First-principles data

According to PET-OMat-S (machine-learned potential), Ir₄FeLa₂Si₃ (P-4m2, No. 115) (remark: not the ground state; without LO-TO splitting) has a top optical phonon of 414 cm-1.